Computed values

With PBEsol on HSE06 geometries, we obtain for the Be–Be complex (Be_C–Be_C) in C [No. 227] (charge 0, spin 1, about C3v symmetry, nucleus: C with 4 C at 1.54 Å, 2.45 Å from the atom with the most spin, mean of 6 alike) a ¹³C Fermi contact term a of 5.26 MHz, a ¹³C anisotropic hyperfine parameter b (A∥ = a + 2b) of 1.83 MHz and a ∫(ρ↑ − ρ↓) dV over the atom's Voronoi cell of 0.026 electrons.

Calculations on the F–Ti complex (Fᵢ–Ti_Si) in 4H-SiC (4H polytype, charge 0, spin 1/2, on the quasi-cubic site of Si, about Cs symmetry, nucleus: C with 4 Si at 1.86 to 1.89 Å, 3.86 Å from the atom with the most spin, mean of 2 alike) with HSE06 (remark: this charge is never the stable one) yield a ¹³C Fermi contact term a of 13.5 MHz, a ¹³C anisotropic hyperfine parameter b (A∥ = a + 2b) of 0.79 MHz, a ∫(ρ↑ − ρ↓) dV over the atom's Voronoi cell of 0.007 electrons, a site-projected net spin of s character (PAW sphere) of 0.002 electrons and a Np↑ − Np↓ in the atom's PAW sphere of 0.004 electrons.